DFT results

Formula  Case  Functional  Remark  Lattice thermal conductivity at 200 K [W/(m K)]  Lattice thermal conductivity at 400 K [W/(m K)]  Lattice thermal conductivity at 600 K [W/(m K)]
zinc-blende GaAs  lithium replacing gallium, charge -2, no free-carrier scattering, 1e20 defects/cm³  r2SCAN + T-matrix and Boltzmann transport  this method missed its lab check on dopants that give free carriers; the defect's scattering is probably a little low; the change in the bonds probably reaches beyond the atoms calculated  32.9  19.2  13.6
4H-SiC  indium replacing carbon, 4H polytype, hexagonal (h) C site, charge +2, 3 unpaired electrons, no free-carrier scattering, 1e20 defects/cm³, averaged over directions  HSE06 (partly with r2SCAN force constants) + T-matrix and Boltzmann transport  the same calculation in r2SCAN missed its lab check on dopants that give free carriers; the defect's scattering is probably a little low; leaves out scattering by the defect's spin or reorientation; from a small supercell, whose images affect the defect strongly  201  120  89.6
zinc-blende InAs  selenium replacing arsenic, charge +1, no free-carrier scattering, 1e20 defects/cm³  PBEsol (partly with r2SCAN force constants) + T-matrix and Boltzmann transport  the same calculation in r2SCAN missed its lab check on dopants that give free carriers; the defect's scattering is probably a little low; the host's gap nearly or wholly closes in this functional  28.8  12.8  7.76
B3 AlAs  germanium replacing aluminum, charge +1, no free-carrier scattering, 1e20 defects/cm³  r2SCAN + T-matrix and Boltzmann transport  this method missed its lab check on dopants that give free carriers; the defect's scattering is probably a little low  85.4  45.9  30.9